Relaxed structures from a DFT study of these cases:
- B on Si's site with added H near the interface of SiO2 on Si(001) (model 2)
- B on Si's site near the interface of SiO2 on Si(001) (model 2)

They can include metastable forms and reference structures, such as a clean host or a free molecule. Learned potentials proposed many of the starting structures, and made any amorphous part.

A periodic cell (BH7O84Si166, charge -1, net moment 1 μB), relaxed in r2SCAN:
258
Lattice="12.1738 0 0 0 12.1738 0 0.0833 -0.0539 29.9199" pbc="T T T"
H 12.123 8.169 0.033
Si 9.066 6.935 0.185
Si 7.023 10.739 0.538
O 7.861 7.93 0.644
Si 4.12 5.249 0.66
Si 0.941 0.402 0.814
O 8.6 5.558 0.899
O 3.897 6.804 1.048
H 3.525 1.237 1.107
Si 10.066 3.005 1.077
Si 11.167 7.744 1.072
O 2.055 11.417 1.13
Si 4.913 1.757 1.213
Si 0.03 4.087 1.208
Si 10.915 11.637 1.249
Si 7.329 8.833 1.934
O 3.006 9.101 1.866
Si 6.151 0.051 2.21
Si 8.745 4.59 2.22
Si 1.147 2.329 2.289
Si 4.748 3.759 2.361
Si 12.069 6.064 2.447
Si 3.561 7.653 2.407
Si 11.004 9.646 2.45
Si 2.525 10.56 2.446
Si 9.931 1.149 2.47
Si 6.753 4.272 3.525
Si 5.605 8.002 3.502
Si 7.941 0.658 3.626
Si 9.044 9.183 3.61
Si 4.361 11.496 3.613
Si 2.972 3.001 3.675
Si 1.813 6.674 3.691
Si 10.284 5.461 3.804
Si 0.648 10.216 3.817
Si 11.658 1.812 3.867
Si 6.145 6.126 4.886
Si 3.695 1.165 4.973
Si 7.324 2.478 4.978
Si 2.411 4.839 5.043
Si 9.664 7.349 5.038
Si 4.957 9.714 5.013
Si 8.51 10.991 5.008
Si 10.985 3.661 5.147
Si 0.066 12.103 5.122
Si 1.24 8.428 5.162
Si 5.506 1.83 6.348
Si 4.31 5.483 6.305
Si 1.911 0.562 6.415
Si 9.128 3.034 6.417
Si 7.878 6.702 6.395
Si 11.524 7.885 6.437
Si 3.122 9.094 6.402
Si 6.726 10.36 6.402
Si 10.354 11.536 6.402
Si 0.634 4.27 6.478
Si 6.12 0.013 7.74
Si 4.903 3.663 7.715
Si 3.704 7.272 7.749
Si 9.761 1.198 7.755
Si 1.271 2.399 7.766
Si 8.525 4.874 7.758
Si 12.172 6.09 7.818
Si 7.308 8.531 7.766
Si 10.964 9.729 7.783
Si 2.501 10.921 7.776
Si 7.947 0.588 9.109
Si 11.606 1.779 9.114
Si 3.091 3.039 9.113
Si 6.712 4.252 9.123
Si 10.345 5.46 9.149
Si 1.862 6.716 9.127
Si 5.494 7.919 9.135
Si 9.137 9.12 9.131
Si 0.642 10.336 9.122
Si 4.315 11.571 9.123
Si 3.69 1.207 10.493
Si 7.315 2.393 10.465
Si 10.973 3.601 10.461
Si 2.475 4.875 10.461
Si 6.132 6.1 10.481
Si 9.762 7.312 10.495
Si 1.255 8.538 10.514
Si 4.902 9.759 10.496
Si 8.558 10.957 10.492
Si 0.042 12.14 10.518
Si 9.148 2.965 11.81
Si 0.631 4.25 11.788
Si 4.308 5.482 11.824
Si 6.731 10.384 11.846
Si 1.882 0.569 11.88
Si 5.508 1.799 11.868
Si 7.949 6.728 11.861
Si 11.581 7.93 11.866
Si 3.076 9.184 11.874
Si 10.386 11.515 11.886
Si 1.275 2.447 13.145
Si 8.551 4.821 13.103
Si 12.173 6.063 13.146
Si 9.729 1.154 13.225
Si 4.936 3.661 13.19
Si 3.724 7.332 13.152
Si 7.397 8.615 13.212
Si 11.01 9.718 13.32
Si 6.058 12.141 13.274
Si 2.461 10.95 13.351
Si 1.857 6.705 14.413
Si 11.622 1.808 14.462
Si 3.106 3.046 14.511
Si 6.784 4.274 14.535
Si 10.324 5.418 14.484
Si 5.563 7.984 14.495
Si 7.88 0.552 14.622
Si 9.175 9.169 14.711
Si 0.632 10.323 14.757
Si 4.289 11.52 14.764
Si 11.032 3.606 15.828
Si 2.616 4.965 15.759
Si 6.408 6.232 15.78
Si 7.406 2.469 15.912
Si 9.457 7.113 15.877
Si 12.16 0.115 15.988
Si 3.67 1.302 15.98
Si 1.21 8.333 15.979
Si 4.888 9.582 16.107
Si 8.51 11.001 16.148
O 7.917 6.665 16.436
Si 0.69 4.477 17.026
Si 4.338 6.012 17.046
Si 11.541 7.279 17.146
Si 10.125 0.276 17.233
Si 5.521 2.08 17.241
Si 9.391 2.604 17.22
Si 1.78 0.863 17.326
Si 3.272 8.202 17.279
Si 6.755 10.028 17.534
O 12.186 5.855 17.657
O 5.223 3.458 18.062
H 2.157 11.905 18.213
O 5.928 0.964 18.353
B 4.84 4.673 18.503
O 11.357 8.099 18.538
Si 1.317 2.851 18.58
O 9.193 3.33 18.713
O 2.992 8.535 18.877
Si 5.984 11.666 19.008
O 9.875 10.167 19.177
Si 7.301 8.468 19.347
O 2.705 3.102 19.426
O 8.831 7.846 19.384
Si 10.475 11.657 19.384
O 6.235 7.234 19.514
Si 10.236 8.647 19.536
O 0.072 2.776 19.648
O 4.507 11.337 19.606
O 4.975 4.956 19.834
O 12.034 11.642 19.879
H 2.752 3.786 20.099
Si 8.849 3.195 20.291
O 7.022 11.705 20.262
O 7.812 1.983 20.513
Si 2.911 8.304 20.472
O 9.617 0.107 20.617
Si 5.35 6.362 20.564
H 7.152 9.266 20.584
O 2.306 -0.026 20.807
O 8.161 4.512 20.945
O 3.983 7.16 20.933
O 1.404 7.926 20.921
Si 8.085 0.472 21.018
O 10.934 8.666 20.987
Si 3.643 11.232 20.961
Si 11.771 2.692 21.187
O 10.171 2.873 21.175
O 3.269 9.685 21.22
Si 0.732 12.071 21.184
Si 12.165 7.905 21.71
O 0.151 1.289 21.773
O 11.694 6.363 21.765
O 6.196 5.942 21.891
O 0.174 3.852 22.147
O 4.543 11.7 22.213
Si 7.268 4.777 22.283
O 0.639 10.952 22.32
H 7.934 0.332 22.469
O 6.549 3.393 22.748
Si 11.993 5.245 22.877
O 0.089 8.597 23.183
O 8.188 5.234 23.547
Si 12.198 10.173 23.574
O 4.917 1.56 23.743
O 1.114 5.743 23.685
Si 4.567 -0.011 23.753
O 10.687 10.722 23.789
O 10.774 5.207 23.918
Si 6.068 2.62 24.092
O 3.107 11.882 24.395
Si 9.377 4.769 24.559
O 5.682 11.389 24.616
O 9.469 3.155 24.689
O 7.272 1.821 24.841
O 8.176 10.616 24.753
O 5.579 6.338 24.948
O 6.283 8.868 24.933
O 0.939 10.451 24.889
O 3.202 5.219 24.998
Si 9.693 11.078 25.017
O 5.445 3.731 25.072
O 9.624 0.522 25.207
Si 1.614 5.39 25.167
Si 6.696 10.377 25.336
Si 8.786 1.895 25.429
Si 4.707 5.088 25.493
Si 2.367 10.952 25.485
O 0.944 3.964 25.597
Si 6.027 7.589 25.869
O 3.307 9.692 25.87
O 9.191 5.458 26.019
O 1.239 6.619 26.158
O 10.273 10.172 26.221
O 2.912 2.46 26.489
Si 1.377 2.897 26.749
O 7.375 7.243 26.689
O 0.449 1.544 26.808
O 4.846 7.893 26.93
O 2.143 11.742 26.873
O 8.761 2.219 27.008
O 6.649 10.521 26.965
H 3.618 2.592 27.132
O 4.698 5.144 27.108
Si 8.27 6.014 27.237
Si 3.719 8.985 27.279
O 11.997 8.492 27.472
Si 1.068 7.418 27.563
Si 11.108 9.866 27.562
Si 0.895 0.218 27.665
O 7.285 4.804 27.703
O 11.994 11.198 27.828
O 2.405 8.281 27.904
O 5.426 2.901 28.057
O 1.182 3.674 28.133
Si 5.758 4.495 28.13
O 5.499 0.284 28.251
O 4.402 10.045 28.308
Si 5.824 10.855 28.355
O 9.276 0.141 28.482
Si 8.873 1.711 28.526
O 9.14 6.571 28.49
O 0.904 6.256 28.695
O 9.994 9.778 28.756
Si 5.857 1.664 29.034
O 1.272 0.728 29.155
O 7.452 1.817 29.28
Si 1.317 4.777 29.288
O 9.88 2.639 29.38
O 5.498 5.115 29.589
Si 9.386 11.088 29.584
O 2.887 4.744 29.74

A periodic cell (BH7O84Si166, charge +2), relaxed in r2SCAN:
258
Lattice="12.1738 0 0 0 12.1738 0 0.0833 -0.0539 29.9199" pbc="T T T"
H 12.131 8.181 0.059
Si 9.061 6.942 0.191
Si 7.028 10.746 0.543
Si 4.109 5.253 0.658
O 7.851 7.93 0.656
Si 0.935 0.408 0.817
O 8.604 5.571 0.924
H 3.529 1.232 1.126
Si 10.061 3.007 1.091
O 3.882 6.805 1.058
Si 11.16 7.751 1.081
O 2.047 11.424 1.144
Si 4.915 1.761 1.214
Si 0.022 4.092 1.219
Si 10.909 11.643 1.256
Si 7.32 8.838 1.934
O 2.992 9.103 1.889
Si 6.151 0.056 2.211
Si 8.735 4.591 2.229
Si 1.136 2.334 2.298
Si 4.742 3.763 2.361
Si 3.546 7.652 2.412
Si 9.925 1.148 2.485
Si 12.052 6.066 2.46
Si 10.995 9.651 2.458
Si 2.516 10.566 2.453
Si 6.74 4.275 3.532
Si 5.592 8.002 3.508
Si 7.932 0.662 3.635
Si 9.036 9.186 3.616
Si 4.358 11.5 3.614
Si 2.962 3.009 3.675
Si 1.796 6.678 3.699
Si 10.274 5.456 3.823
Si 0.636 10.221 3.826
Si 11.651 1.811 3.878
Si 6.134 6.128 4.895
Si 3.684 1.167 4.973
Si 7.313 2.479 4.988
Si 2.395 4.842 5.048
Si 9.644 7.352 5.043
Si 4.944 9.717 5.016
Si 8.494 10.992 5.014
Si 0.053 12.104 5.131
Si 10.973 3.652 5.163
Si 1.227 8.431 5.168
Si 5.494 1.832 6.349
Si 4.296 5.484 6.306
Si 1.903 0.565 6.416
Si 9.112 3.027 6.434
Si 7.862 6.706 6.403
Si 11.503 7.891 6.435
Si 3.108 9.099 6.405
Si 6.71 10.36 6.405
Si 10.335 11.539 6.402
Si 0.621 4.275 6.486
Si 6.103 0.013 7.739
Si 4.891 3.664 7.711
Si 3.689 7.276 7.745
Si 9.738 1.181 7.775
Si 1.258 2.402 7.766
Si 8.509 4.877 7.762
Si 12.147 6.095 7.822
Si 7.286 8.533 7.77
Si 10.938 9.733 7.784
Si 2.491 10.925 7.78
Si 7.916 0.566 9.134
Si 11.593 1.781 9.112
Si 3.078 3.042 9.108
Si 6.698 4.253 9.12
Si 1.842 6.725 9.12
Si 5.473 7.921 9.138
Si 9.11 9.12 9.136
Si 0.619 10.348 9.114
Si 4.306 11.579 9.126
Si 10.322 5.463 9.161
Si 2.456 4.88 10.448
Si 3.682 1.216 10.492
Si 7.308 2.398 10.46
Si 10.964 3.602 10.461
Si 6.112 6.101 10.477
Si 9.734 7.321 10.501
Si 1.226 8.55 10.498
Si 4.88 9.761 10.499
Si 8.52 10.919 10.533
Si 12.197 12.149 10.516
Si 9.143 2.951 11.808
Si 0.625 4.255 11.782
Si 4.286 5.49 11.813
Si 1.871 0.584 11.873
Si 5.508 1.809 11.858
Si 7.918 6.713 11.873
Si 11.558 7.944 11.852
Si 3.037 9.223 11.855
Si 6.675 10.331 11.911
Si 10.363 11.522 11.883
Si 1.274 2.457 13.142
Si 8.557 4.813 13.092
Si 12.141 6.071 13.12
Si 3.64 7.35 13.1
Si 9.723 1.154 13.239
Si 4.928 3.674 13.176
Si 6.057 -0.015 13.268
Si 7.346 8.529 13.302
Si 10.98 9.73 13.304
Si 2.434 10.975 13.356
Si 1.792 6.764 14.389
Si 11.631 1.807 14.457
Si 3.114 3.061 14.505
Si 6.792 4.25 14.516
Si 10.327 5.42 14.47
Si 7.871 0.549 14.635
Si 5.367 7.935 14.604
Si 9.164 9.177 14.73
Si 4.281 11.588 14.738
Si 0.588 10.36 14.752
Si 2.65 5.023 15.687
Si 11.069 3.62 15.797
Si 6.554 6.167 15.842
Si 7.428 2.482 15.924
Si 9.538 7.135 15.867
Si 12.152 0.137 16.011
Si 3.687 1.34 15.998
Si 1.166 8.391 15.977
Si 4.875 9.709 16.122
Si 8.521 11.01 16.172
O 7.993 6.695 16.464
Si 4.373 6.392 16.613
Si 0.741 4.49 16.987
Si 9.429 2.627 17.198
Si 11.566 7.27 17.187
Si 3.222 8.412 17.241
Si 10.131 0.289 17.276
Si 1.81 0.835 17.335
Si 5.569 2.053 17.276
Si 6.766 10.015 17.541
O 0.074 5.847 17.642
O 5.27 3.427 18.227
H 2.209 11.883 18.219
O 5.987 0.929 18.363
Si 1.5 2.881 18.511
O 9.205 3.404 18.648
O 11.316 7.987 18.609
O 3 8.484 18.869
B 4.244 3.806 18.971
O 3.005 3.34 19.101
O 9.949 10.144 19.125
Si 6.036 11.638 19.051
Si 7.224 8.375 19.312
O 6.238 7.015 19.388
Si 10.521 11.632 19.421
O 8.78 7.879 19.459
Si 10.22 8.631 19.582
O 4.55 11.343 19.632
O 0.526 2.926 19.8
O 4.435 4.964 19.893
O 12.093 11.659 19.867
Si 8.958 3.177 20.235
H 3.575 5.038 20.346
O 7.091 11.669 20.282
O 7.953 1.934 20.441
Si 2.899 8.328 20.478
Si 5.348 6.366 20.553
H 6.855 9.096 20.554
O 9.677 0.002 20.695
O 2.353 -0.012 20.809
O 4.018 7.189 20.931
O 1.411 7.921 20.922
Si 8.155 0.444 21.044
O 10.357 2.848 20.959
O 8.257 4.448 20.961
O 10.929 8.668 21.021
Si 3.684 11.243 20.993
Si 11.94 2.73 21.216
O 3.288 9.693 21.208
Si 0.777 12.066 21.198
Si 12.168 7.901 21.738
O 0.217 1.29 21.778
O 6.174 5.759 21.773
O 11.717 6.354 21.771
O 4.584 11.687 22.241
O 0.172 3.851 22.281
Si 7.321 4.674 22.275
O 0.666 10.934 22.311
H 7.95 0.379 22.491
O 6.597 3.292 22.709
Si 11.986 5.277 22.94
O 0.111 8.602 23.196
O 8.16 5.215 23.543
Si 12.211 10.182 23.587
O 1.099 5.806 23.731
Si 4.583 -0.021 23.792
O 4.92 1.553 23.759
O 10.7 10.731 23.781
O 10.735 5.269 23.935
Si 6.091 2.593 24.102
O 3.114 11.869 24.399
Si 9.358 4.777 24.578
O 9.467 3.163 24.673
O 5.699 11.395 24.655
O 8.193 10.627 24.763
O 7.288 1.807 24.863
O 5.574 6.362 24.931
O 6.297 8.876 24.95
O 0.943 10.469 24.898
O 5.487 3.764 25.014
O 3.214 5.207 24.962
Si 9.713 11.085 25.023
O 9.651 0.53 25.207
Si 1.635 5.407 25.194
Si 8.81 1.897 25.439
Si 6.721 10.379 25.364
Si 4.718 5.095 25.471
Si 2.37 10.959 25.507
O 0.943 3.986 25.602
Si 6.019 7.596 25.88
O 3.296 9.694 25.898
O 9.16 5.458 26.029
O 1.296 6.627 26.202
O 10.299 10.176 26.219
O 2.91 2.499 26.485
O 7.355 7.237 26.713
O 0.445 1.558 26.816
Si 1.37 2.913 26.753
O 4.833 7.89 26.935
O 2.148 11.768 26.883
O 8.792 2.236 27.013
O 6.678 10.518 26.992
O 4.708 5.137 27.084
H 3.6 2.569 27.154
Si 8.252 6.013 27.258
Si 3.718 8.987 27.305
O 12.009 8.498 27.489
Si 1.084 7.43 27.599
Si 11.122 9.871 27.569
Si 0.893 0.234 27.672
O 7.283 4.793 27.727
O 12.001 11.208 27.843
O 2.412 8.296 27.957
O 5.411 2.9 28.06
O 1.164 3.685 28.14
Si 5.748 4.493 28.127
O 5.503 0.282 28.262
O 4.417 10.044 28.326
Si 5.832 10.856 28.366
O 9.278 0.151 28.489
Si 8.878 1.721 28.53
O 9.133 6.57 28.503
O 0.898 6.268 28.729
O 9.999 9.784 28.759
Si 5.859 1.668 29.031
O 1.268 0.744 29.166
O 7.452 1.828 29.277
Si 1.306 4.782 29.296
O 9.877 2.644 29.402
O 5.478 5.12 29.583
Si 9.389 11.094 29.58
O 2.872 4.732 29.762

A periodic cell (BH7O84Si166, charge +2), relaxed in r2SCAN:
258
Lattice="12.1738 0 0 0 12.1738 0 0.0833 -0.0539 29.9199" pbc="T T T"
H 12.127 8.176 0.061
Si 9.056 6.938 0.195
Si 7.024 10.742 0.546
Si 4.108 5.25 0.661
O 7.847 7.927 0.66
Si 0.933 0.403 0.818
O 8.599 5.569 0.93
H 3.524 1.227 1.134
Si 10.056 3.001 1.088
O 3.886 6.802 1.06
Si 11.156 7.745 1.083
O 2.045 11.419 1.146
Si 4.911 1.756 1.218
Si 0.018 4.085 1.218
Si 10.907 11.638 1.257
Si 7.317 8.835 1.937
O 2.99 9.097 1.891
Si 6.148 0.052 2.213
Si 8.732 4.584 2.23
Si 1.133 2.329 2.299
Si 4.74 3.758 2.364
Si 3.546 7.647 2.413
Si 9.922 1.143 2.483
Si 12.05 6.059 2.46
Si 10.993 9.646 2.46
Si 2.515 10.561 2.455
Si 6.739 4.268 3.534
Si 5.591 7.997 3.51
Si 7.931 0.656 3.635
Si 9.034 9.181 3.618
Si 4.357 11.494 3.616
Si 2.96 3.003 3.676
Si 1.795 6.67 3.698
Si 10.273 5.448 3.823
Si 0.635 10.215 3.826
Si 11.649 1.804 3.877
Si 6.134 6.122 4.896
Si 3.682 1.162 4.974
Si 7.312 2.473 4.99
Si 2.394 4.836 5.048
Si 9.643 7.345 5.042
Si 4.943 9.712 5.018
Si 8.493 10.987 5.014
Si 0.052 12.098 5.131
Si 10.972 3.644 5.163
Si 1.227 8.424 5.168
Si 5.494 1.825 6.35
Si 4.296 5.477 6.305
Si 1.902 0.557 6.416
Si 9.111 3.021 6.435
Si 7.862 6.7 6.403
Si 11.503 7.883 6.433
Si 3.108 9.091 6.405
Si 6.71 10.354 6.407
Si 10.334 11.532 6.402
Si 0.619 4.267 6.484
Si 6.103 0.007 7.74
Si 4.891 3.657 7.712
Si 3.69 7.268 7.745
Si 9.736 1.174 7.774
Si 1.257 2.394 7.765
Si 8.508 4.872 7.763
Si 12.145 6.086 7.818
Si 7.287 8.526 7.771
Si 10.938 9.725 7.782
Si 2.491 10.917 7.779
Si 7.918 0.558 9.135
Si 11.592 1.774 9.11
Si 3.078 3.035 9.106
Si 6.7 4.246 9.121
Si 1.84 6.714 9.114
Si 5.475 7.913 9.137
Si 9.112 9.112 9.136
Si 0.619 10.339 9.111
Si 4.306 11.57 9.126
Si 10.321 5.458 9.161
Si 2.457 4.873 10.445
Si 3.682 1.208 10.489
Si 7.311 2.391 10.462
Si 10.962 3.595 10.457
Si 6.116 6.094 10.479
Si 9.735 7.315 10.505
Si 1.222 8.536 10.49
Si 4.881 9.751 10.498
Si 8.523 10.911 10.533
Si 12.196 12.141 10.513
Si 9.146 2.946 11.812
Si 0.622 4.25 11.775
Si 4.288 5.483 11.81
Si 3.033 9.202 11.843
Si 1.87 0.575 11.867
Si 5.51 1.799 11.855
Si 7.921 6.704 11.879
Si 11.559 7.941 11.856
Si 6.679 10.318 11.909
Si 10.365 11.516 11.884
Si 1.269 2.453 13.133
Si 8.56 4.804 13.101
Si 12.146 6.063 13.118
Si 3.645 7.34 13.101
Si 9.724 1.148 13.241
Si 4.933 3.667 13.169
Si 7.348 8.521 13.308
Si 10.979 9.728 13.311
Si 2.425 10.951 13.334
Si 6.061 12.147 13.261
Si 1.797 6.753 14.387
Si 11.636 1.806 14.461
Si 3.111 3.054 14.488
Si 6.791 4.24 14.521
Si 10.334 5.421 14.474
Si 7.873 0.541 14.632
Si 5.371 7.923 14.611
Si 9.163 9.177 14.737
Si 4.275 11.536 14.7
Si 0.594 10.357 14.756
Si 2.674 5.018 15.684
Si 11.066 3.615 15.804
Si 3.681 1.287 15.923
Si 7.413 2.465 15.925
Si 6.561 6.155 15.852
Si 9.545 7.134 15.873
Si 12.15 0.141 16.024
Si 1.177 8.386 15.972
Si 4.885 9.699 16.128
Si 8.517 11.012 16.178
O 8.004 6.683 16.461
Si 4.39 6.399 16.629
Si 0.755 4.514 16.969
Si 5.511 2.004 17.215
Si 9.413 2.633 17.204
Si 11.576 7.281 17.186
Si 10.124 0.296 17.283
Si 1.847 0.826 17.326
Si 3.224 8.415 17.252
O 0.085 5.853 17.643
Si 6.77 10.028 17.557
O 5.026 3.378 18.023
H 2.232 11.911 18.256
O 5.913 0.957 18.381
Si 1.447 2.873 18.481
O 9.189 3.427 18.643
O 11.336 8.005 18.604
O 2.972 8.501 18.866
B 4.365 3.943 19.021
Si 6.012 11.654 19.049
O 9.959 10.151 19.127
O 3.019 3.445 19.343
O 6.235 7.106 19.433
O 8.798 7.881 19.437
Si 7.242 8.406 19.355
Si 10.514 11.641 19.427
Si 10.231 8.635 19.578
O 4.54 11.315 19.637
O 0.585 2.949 19.839
O 4.766 4.939 19.798
O 12.089 11.683 19.865
Si 8.951 3.202 20.235
H 2.729 3.813 20.195
O 7.072 11.707 20.273
O 7.952 1.956 20.437
Si 5.33 6.3 20.519
Si 2.904 8.286 20.478
H 6.965 9.182 20.584
O 9.665 0.011 20.696
O 2.354 -0.029 20.818
O 10.37 2.847 20.918
O 4.001 7.148 20.894
O 1.4 7.91 20.916
Si 8.144 0.465 21.041
O 8.276 4.466 20.982
O 10.931 8.667 21.02
Si 3.678 11.206 21.002
Si 11.934 2.728 21.234
O 3.277 9.662 21.214
Si 0.778 12.059 21.202
Si 12.169 7.896 21.736
O 0.224 1.29 21.781
O 6.196 5.817 21.792
O 11.707 6.35 21.776
O 4.578 11.658 22.247
O 0.164 3.85 22.294
Si 7.306 4.713 22.278
O 0.65 10.928 22.311
H 7.939 0.399 22.487
O 6.588 3.317 22.701
Si 11.977 5.283 22.951
O 0.108 8.595 23.197
O 8.155 5.216 23.561
Si 12.205 10.172 23.59
O 4.927 1.547 23.732
O 1.095 5.805 23.736
Si 4.584 -0.025 23.79
O 10.696 10.723 23.787
O 10.731 5.268 23.947
Si 6.088 2.6 24.083
O 3.115 11.874 24.405
Si 9.351 4.775 24.587
O 9.472 3.161 24.682
O 5.697 11.398 24.664
O 7.286 1.812 24.845
O 8.189 10.62 24.767
O 5.574 6.353 24.938
O 0.944 10.466 24.895
O 5.472 3.75 25.015
O 3.208 5.205 24.97
O 6.289 8.873 24.956
Si 9.708 11.081 25.026
O 9.643 0.527 25.205
Si 1.63 5.404 25.198
Si 8.802 1.895 25.435
Si 6.716 10.374 25.369
Si 4.714 5.088 25.471
Si 2.37 10.958 25.507
O 0.938 3.982 25.604
Si 6.015 7.59 25.883
O 3.295 9.693 25.9
O 9.162 5.452 26.042
O 1.287 6.622 26.207
O 10.295 10.175 26.225
O 2.905 2.484 26.482
O 7.351 7.234 26.718
O 0.44 1.556 26.82
Si 1.368 2.908 26.753
O 4.827 7.883 26.938
O 2.142 11.763 26.884
O 8.772 2.224 27.012
O 6.676 10.515 26.998
H 3.601 2.569 27.144
O 4.702 5.128 27.086
Si 8.248 6.009 27.263
Si 3.715 8.982 27.306
O 12.004 8.495 27.494
Si 1.079 7.427 27.602
Si 11.117 9.868 27.573
Si 0.889 0.23 27.674
O 7.279 4.789 27.732
O 11.996 11.204 27.85
O 2.407 8.294 27.958
O 5.408 2.893 28.063
O 1.17 3.682 28.141
Si 5.744 4.487 28.129
O 5.497 0.276 28.267
O 4.413 10.037 28.33
Si 5.827 10.85 28.369
O 9.274 0.145 28.492
Si 8.869 1.715 28.529
O 9.129 6.567 28.509
O 0.895 6.265 28.734
O 9.995 9.779 28.764
Si 5.853 1.662 29.034
O 1.266 0.74 29.169
O 7.447 1.82 29.284
Si 1.304 4.779 29.298
O 9.87 2.639 29.399
O 5.475 5.113 29.585
Si 9.385 11.089 29.582
O 2.868 4.73 29.772
